Compound; Space group; System; Functional; Result
W6Ag; Fmmm; +1.6% biaxial strain in the (100) plane; r2SCAN+rVV10; electronic DOS in a window of about ±0.2 eV centered on the Fermi energy 0.501 states/eV per atom
WC-type MoP; -; -; DFT (PBEsol); "electronic DOS in a window of about ±0.2 eV centered on the Fermi energy 0.392 states/eV per atom; mean Fermi speed 6.198 10⁵ m/s; G_VRH 144.7 GPa; modulus of elasticity (Hill average) 360.5 GPa; elastic constant C11 363.1 GPa; elastic constant C12 131.7 GPa"
rhombohedral NiCu3; R-3m, #166; -1% biaxial strain in the (0001) plane; DFT-LDA; "electronic DOS in a window of about ±0.2 eV centered on the Fermi energy 0.524 states/eV per atom; mean Fermi speed 5.383 10⁵ m/s; strain energy 2.772 meV per atom; mean in-plane stress σ∥ (positive = tensile) -4.588 GPa"
HfZrTa2Si4; Pmm2; -; DFT (PBE); electronic DOS in a window of about ±0.2 eV centered on the Fermi energy 0.401 states/eV per atom